Within DFT-r2SCAN, trigonal Hf2MoSe3Te3 [P3m1] is found to have a density of states within about 0.2 eV of the Fermi level of 0.290 states/eV per atom.

Within DFT-PBEsol, tetragonal ZrIr6Al [P4/mmm] is found to have a density of states within about 0.2 eV of the Fermi level of 0.854 states/eV per atom.

trigonal SnPtS3Te [P3m1] was studied in DFT (LDA), where its density of states within about 0.2 eV of the Fermi level equals 0.358 states/eV per atom.

tetragonal ZrS [P4/nmm] (uniaxial strain ε = -1% along [100]) was studied in DFT-PBEsol, where its density of states within about 0.2 eV of the Fermi level equals 0.660 states/eV per atom, its mean Fermi velocity equals 4.999 10⁵ m/s, its energy relative to the unstrained cell equals 0.376 meV/atom and its uniaxial stress, positive in tension equals -0.828 GPa.

Within PBEsol+SOC, rhombohedral MgLuPd4In2 [R-3m] is found to have a density of states within about 0.2 eV of the Fermi level of 0.372 states/eV per atom.

Within DFT-r2SCAN, orthorhombic WNi2 [Cmcm] (+1% equibiaxial strain in (001)) is found to have a density of states within about 0.2 eV of the Fermi level of 0.709 states/eV per atom, an energy relative to the unstrained cell of 3.755 meV/atom and a mean in-plane stress, positive in tension of 5.156 GPa.

monoclinic SrMg5Ge2O [Cm] (cell parameters taken from SrMg5Sn2O) was studied in DFT (LDA), where its density of states within about 0.2 eV of the Fermi level equals 0.332 states/eV per atom.

Ti2Zr2CN3 [R-3m] was studied in rev-vdW-DF2, where its density of states within about 0.2 eV of the Fermi level equals 0.343 states/eV per atom.

Within DFT-PBEsol, trigonal Ni2AuCuIn2 [P3m1] is found to have a density of states within about 0.2 eV of the Fermi level of 0.483 states/eV per atom.

Mg2CoZn3 [R-3m] (+1.2% shear strain between [11-20] and [1-100]) was studied in DFT-HSE06, where its density of states within about 0.2 eV of the Fermi level equals 0.429 states/eV per atom, its energy relative to the unstrained cell equals 0.271 meV/atom and its shear stress equals 0.529 GPa.

Within mBEEF, tetragonal Ti2FeIr [P4/mmm] is found to have a density of states within about 0.2 eV of the Fermi level of 0.521 states/eV per atom, a mean Fermi velocity of 3.867 10⁵ m/s, a spin polarisation near the Fermi level of 32.73 % and a largest spin moment on one atom of 1.596 μB.

Within DFT-r2SCAN, tetragonal YGe2 [I41/amd] (cell parameters taken from YSi2) is found to have a density of states within about 0.2 eV of the Fermi level of 0.350 states/eV per atom.